Computed values

Si: silicon with 1 Ge and 1 P added, and 3 Si removed, in charge state −2, structure 29c8d9 | PBEsol | energy relative to the initial configuration: -0.72 eV